Calculated properties

According to HSEsol, intermetallic ZrAl2 (P6/mmm, no. 191) (remark: without LO-TO splitting) has a top zone-centre optical mode of 419 1/cm.
At the r²SCAN level, the copper cobalt sulfide CuCoS2 (P21/m, no. 11) (remark: doubtful) shows an electron band mass of 0.50 m₀.
At the HLE16 level, the cesium gallium chloride Cs2GaCl5 (I4mm, no. 107) shows an electron band mass of 1.26 m₀.
At the PET-OMAD-S (machine-learned potential) level, intermetallic BaCa (Pm-3m, no. 221) (remark: without LO-TO splitting) shows a top zone-centre optical mode of 125 1/cm.
At the PET-OMat-S (machine-learned potential) level, MgCd3SSe3 (R3m, no. 160) (+2% biaxial strain in the (0001) plane) shows a wavenumber of the lowest-lying optical phonon at the Brillouin zone centre (negative if imaginary) of 30.71 1/cm.
At the LDA level, the aluminum boride Al2B (P-3m1, no. 164) shows a wavenumber of the lowest-lying optical phonon at the Brillouin zone centre (negative if imaginary) of 109.3 1/cm.
According to HSE06, the scandium titanium phosphide ScTiP2 (R-3m, no. 166) has a density of states N(E) averaged over approximately E_F ± 0.2 eV of 0.421 states/eV per atom and an avg. Fermi velocity v_F of 5.417 10⁵ m/s.
According to r²SCAN, the thallium palladium oxide Tl2PdO2 (Cmc21, no. 36) has a hole effective mass (harmonic mean over directions) of 0.688 m₀.
At the r²SCAN level, intermetallic ScCuIn (P63/mmc, no. 194) shows a ΔH_f of -0.40 eV atom⁻¹.
According to PET-MAD-S 1.6+D3(BJ) (machine-learned potential), cubic TiS2 (Fd-3m) (remark: without LO-TO splitting) has a top zone-centre optical mode of 395 1/cm.
At the PBEsol level, TiTa2W3 (P2/m) shows a wavenumber of the lowest-lying optical phonon at the Brillouin zone centre (negative if imaginary) of 92.13 1/cm, an electron-phonon coupling parameter of 0.499 and an electronic mean free path at T = 300 K of 6.171 nm.
According to r²SCAN, GeSi4C4Sn (I-4, no. 82) (+0.75% uniaxial strain along [001]) has a wavenumber of the lowest-lying optical phonon at the Brillouin zone centre (negative if imaginary) of 178.3 1/cm, a direction-averaged lattice contribution to the thermal conductivity at 300 K of 76.49 W m⁻¹ K⁻¹, a lattice thermal conductivity κ_⊥ (normal to c) at 300 K of 76.85 W m⁻¹ K⁻¹, a κ_L along the c axis at 300 K of 75.75 W m⁻¹ K⁻¹ and a mean κ_lat of the monoisotopic crystal at T = 300 K of 85.59 W m⁻¹ K⁻¹.
At the r²SCAN level, Pd3Pt3GeSi2 (P-6, no. 174) shows a density of states N(E) averaged over approximately E_F ± 0.2 eV of 0.184 states/eV per atom.
According to SG4, rock-salt HfN (Fm-3m, no. 225) (+5.4% shear strain between [110] and [001]) (remark: without LO-TO splitting) has a top zone-centre optical mode of 517 1/cm.
At the EAM (force field) level, intermetallic CoAu5 (Cmmm, no. 65) (remark: not the ground state; doubtful: it relaxed to a cell whose proportions differ from the given one's by over 8%) shows a bulk modulus K of 176 GPa.
At the PBEsol level, Cd3ZnTe4 (R3m) shows a c13 of 28.92 GPa, a c33 of 74.66 GPa, a c44 of 13.67 GPa, a VRH Poisson's ratio of 0.337, a polycrystalline longitudinal sound velocity of 3.308 km/s and a polycrystalline transverse sound velocity of 1.639 km/s.